Calculated properties

[DFT (LDA)] PtNiSiGe in P2₁, no. 4, 2/2 superlattice: mean nearest-neighbour (NN) distance of silicon for a coordination number of 8 = 2.510 angstrom, mean nearest-neighbour (NN) distance of germanium for a coordination number of 8 = 2.580 angstrom
[DFT-PBEsol] Pd₂SiGe in Pmc2₁, no. 26, 3/3 superlattice: mean nearest-neighbour (NN) distance of silicon for a coordination number of 8 = 2.576 angstrom